First-principles data

* BaPtSnZn2 (space group I4mm): r²SCAN interband ε2 (0.5 eV) 17, interband ε2 (0.75 eV) 31, interband ε2 (1 eV) 31, interband ε2 (1.25 eV) 36, interband ε2 (1.5 eV) 27, interband ε2 (2 eV) 23
* Ag5In2O6 (space group P-31m): r²SCAN interband ε2 (0.5 eV) 11, interband ε2 (0.75 eV) 4.0, interband ε2 (1 eV) 2.2, interband ε2 (1.25 eV) 2.7, interband ε2 (1.5 eV) 1.9, interband ε2 (2 eV) 2.3
* Pd14ZnAl (space group P4/mmm): r²SCAN interband ε2 (3 eV) 10, interband ε2 (5 eV) 5.2
* CSe5Y6 (space group C2/m): r²SCAN interband ε2 (0.5 eV) 20, interband ε2 (0.75 eV) 10, interband ε2 (1 eV) 13, interband ε2 (1.25 eV) 11, interband ε2 (1.5 eV) 5.4, interband ε2 (2 eV) 2.7
* Au4Mg7Sr3 (space group C2/m): r²SCAN interband ε2 (3 eV) 4.4, interband ε2 (5 eV) 3.5
* CuGa2Se4 (space group I-42m): r²SCAN interband ε2 (0.5 eV) 9.4, interband ε2 (0.75 eV) 4.5, interband ε2 (1 eV) 0.91, interband ε2 (1.25 eV) 0.97, interband ε2 (1.5 eV) 2.2, interband ε2 (2 eV) 1.3
* BaBr6K3Rb2 (space group C2/m): r2SCAN+rVV10 interband ε2 (3 eV) 0.13, interband ε2 (5 eV) 0.04
* HfNiPdIn (space group F-43m): r²SCAN interband ε2 (3 eV) 11, interband ε2 (5 eV) 11
* As2Pd5Sr2 (space group P4/mmm): r²SCAN interband ε2 (0.5 eV) 43, interband ε2 (0.75 eV) 25, interband ε2 (1 eV) 17, interband ε2 (1.25 eV) 9.9, interband ε2 (1.5 eV) 9.3, interband ε2 (2 eV) 10
* Rh6Zn5Zr (space group Cmmm): r²SCAN interband ε2 (0.5 eV) 76, interband ε2 (0.75 eV) 36, interband ε2 (1 eV) 25, interband ε2 (1.25 eV) 21, interband ε2 (1.5 eV) 21, interband ε2 (2 eV) 18
* SrRh2Si2 (space group I4/mmm): r²SCAN interband ε2 (3 eV) 13, interband ε2 (5 eV) 5.7
* Cu4Pt3Ti2 (space group C2/m): r²SCAN interband ε2 (3 eV) 21, interband ε2 (5 eV) 7.8
* V6CrSi (space group Pm-3): r²SCAN interband ε2 (3 eV) 21, interband ε2 (5 eV) 11
* Cu6LaSr2 (space group P6/mmm): r²SCAN interband ε2 (0.5 eV) 51, interband ε2 (0.75 eV) 38, interband ε2 (1 eV) 28, interband ε2 (1.25 eV) 23, interband ε2 (1.5 eV) 16, interband ε2 (2 eV) 10
* Ca2Ni3CuP4 (space group P-4m2): r²SCAN interband ε2 (3 eV) 7.3, interband ε2 (5 eV) 9.0
* Ca10Ge3Pt7 (space group P63/mcm): r²SCAN interband ε2 (0.5 eV) 44, interband ε2 (0.75 eV) 31, interband ε2 (1 eV) 32, interband ε2 (1.25 eV) 33, interband ε2 (1.5 eV) 25, interband ε2 (2 eV) 15
* B2Rh7Sr3 (space group R-3m): r²SCAN interband ε2 (3 eV) 9.1, interband ε2 (5 eV) 7.2
* Ni2P2Y (space group P4/nmm): r²SCAN interband ε2 (0.5 eV) 40, interband ε2 (0.75 eV) 44, interband ε2 (1 eV) 41, interband ε2 (1.25 eV) 22, interband ε2 (1.5 eV) 16, interband ε2 (2 eV) 17
* AsTaZr (space group I4/mmm): r²SCAN interband ε2 (0.5 eV) 45, interband ε2 (0.75 eV) 32, interband ε2 (1 eV) 37, interband ε2 (1.25 eV) 31, interband ε2 (1.5 eV) 24, interband ε2 (2 eV) 22
* Ag2Au2Zn3 (space group C2/m): r²SCAN interband ε2 (3 eV) 5.6, interband ε2 (5 eV) 3.8
* NiRh2Zr3 (space group Cmmm): r²SCAN interband ε2 (0.5 eV) 68, interband ε2 (0.75 eV) 39, interband ε2 (1 eV) 26, interband ε2 (1.25 eV) 22, interband ε2 (1.5 eV) 17, interband ε2 (2 eV) 10
* AlN2Ti3 (space group P63/mmc): r²SCAN interband ε2 (0.5 eV) 52, interband ε2 (0.75 eV) 35, interband ε2 (1 eV) 30, interband ε2 (1.25 eV) 50, interband ε2 (1.5 eV) 39, interband ε2 (2 eV) 23
* CSrZn (space group C2/m): r²SCAN interband ε2 (0.5 eV) 20, interband ε2 (0.75 eV) 7.7, interband ε2 (1 eV) 6.8, interband ε2 (1.25 eV) 8.0, interband ε2 (1.5 eV) 9.0, interband ε2 (2 eV) 5.2
* CuPd2Sn (space group Pmmn): r²SCAN interband ε2 (0.5 eV) 44, interband ε2 (0.75 eV) 17, interband ε2 (1 eV) 8.4, interband ε2 (1.25 eV) 5.5, interband ε2 (1.5 eV) 5.5, interband ε2 (2 eV) 7.9